Simulation summary

| crystal | space group | method | result |
|---|---|---|---|
| S₂SeSn₃Te₃ | #146 | DFT (r2SCAN) | calculated band gap Eg 0.00 eV |
| Au2AgCu2In | P-6m2 | r²SCAN-L | calculated band gap Eg 0.00 eV |
| Cu₄FeHf | #216 | SevenNet-l3i5 (machine-learned potential) | formation energy -0.05 eV/atom |
| Cd₄HgSe₂Te₃ | #160 | Stillinger-Weber (force field) | lowest ω_opt(Γ) (< 0 if imaginary) 28.92 cm^-1 |